ωB97M-V/SMD//B3LYP-D4 with no outer waters predicts that the aqueous [Nb(O2)3(H2O)2]⁻ ion (roughly dodecahedral, singlet, ligand bound by 6 O; ligand, in any protonation state: peroxide) has a net atomic charge of niobium from intrinsic atomic orbitals of 1.75 e, a mean IAO partial charge per coordinated O2 of -1.03 e, a mean net charge per inner-sphere water molecule in the intrinsic atomic orbital basis of 0.17 e and a max q_IAO(H) of 0.444 e.